Computed values

Q: What does r2SCAN+rVV10 with HSE06 band edges give for tetragonal GeO₂(110) covered by t-ZrO₂(100), coincidence cell 2?
A: The valence band offset Ev(film) − Ev(substrate) is -0.410 eV and the conduction band offset Ec(film) − Ec(substrate) is 1.53 eV.

Q: What does r2SCAN+rVV10 with HSE06 band edges give for HfO₂(010) [Pbca] covered by SrO(100)?
A: The valence band offset Ev(film) − Ev(substrate) is -0.162 eV and the conduction band offset Ec(film) − Ec(substrate) is -1.40 eV.

Q: What does r2SCAN+rVV10 with HSE06 band edges give for TaON(111) covered by monoclinic HfO₂(111), coincidence cell 3?
A: The valence band offset Ev(film) − Ev(substrate) is -1.10 eV and the conduction band offset Ec(film) − Ec(substrate) is 1.49 eV.

Task: estimate the r2SCAN+rVV10 with HSE06 band edges result for Pm-3m LaAlO3(110) on R-3m Bi2Te2S(0001).
Answer: valence band offset Ev(film) − Ev(substrate) -2.21 eV and conduction band offset Ec(film) − Ec(substrate) 2.43 eV

Task: estimate the r2SCAN+rVV10 with HSE06 band edges result for SrO₂(001) covered by Cs₂O(0001).
Answer: valence band offset Ev(film) − Ev(substrate) 3.42 eV and conduction band offset Ec(film) − Ec(substrate) 0.979 eV

Task: estimate the r2SCAN+rVV10 with HSE06 band edges result for B(011̄2) covered by BeSiN₂(010).
Answer: valence band offset Ev(film) − Ev(substrate) -3.58 eV and conduction band offset Ec(film) − Ec(substrate) 0.866 eV

Task: estimate the r2SCAN+rVV10 with HSE06 band edges result for Zn₂PN₃(100) covered by Na₃Sb(101̄0).
Answer: valence band offset Ev(film) − Ev(substrate) 1.82 eV and conduction band offset Ec(film) − Ec(substrate) -1.50 eV

Task: estimate the r2SCAN+rVV10 with HSE06 band edges result for SrMg₂N₂(101̄1) covered by CaMg₂N₂(101̄1), coincidence cell 3.
Answer: valence band offset Ev(film) − Ev(substrate) -0.0902 eV and conduction band offset Ec(film) − Ec(substrate) 0.271 eV